Computed values

According to r²SCAN, the In$_{4}$Pd$_{5}$Hf(1 1 0) surface (P4/mmm) (9.4 Å film) (remark: doubtful) has a density of states within about 0.2 eV of the Fermi level of 0.390 states/eV per atom.